DFT results

SnTiMn2 (space group Fm-3m, No. 225) by DFT-r2SCAN => largest atomic moment 3.47 μB, magnetisation 0.92 T, size of the spin polarisation at Fermi level 37 %